MoO3·H2O [P21] by a switching path (energies and Berry phases in r²SCAN) => ideal switching field 16.5 MV/cm
BiPbCsS₃ [P3m1] by r²SCAN+rVV10 => decomposition energy (negative if stable) 6 meV/atom
ZrPtSe₄ [P2/c] by r²SCAN+rVV10 => ΔHf -0.92 eV/atom
As₃Se₄I [R3m], gap: HSE06, wavelength: 589, thickness: 100 by PBE+D3 with independent particles and HSE06's gap, where absorption reaches 1 per μm => absorption onset (α = 1 μm⁻¹) 0.85 eV